DFT results

r2SCAN gives Ta2FeB2 (P4/mbm) a resistivity times mean free path along worst axis of 19.3 ×10⁻¹⁶ Ω m².
r2SCAN gives Ga2Al2Sn (I4/mmm) a resistivity times mean free path along worst axis of 15.9 ×10⁻¹⁶ Ω m².
r2SCAN predicts that TaNi12Ge3 (P4/mmm) has a resistivity times mean free path along worst axis of 115 ×10⁻¹⁶ Ω m².
r2SCAN gives Ba4Cu3Ag (Pmm2) a resistivity times mean free path along worst axis of 29.1 ×10⁻¹⁶ Ω m².